Simulation summary

formula, space group, case, theory, remark, "ΔE_seg (site adjacent to the fault plane, nearest position, negative = segregation favored) [eV]", "minimum segregation energy among sites near the fault, negative if attractive [eV]"
zinc oxide (ZnO), P63mc, "Fe_Zn at the inversion domain boundary with the IDB* structure on the (10-10) plane, charge +1", HSE06 on r2SCAN geometries, not checked against measurements, 0.035, -0.084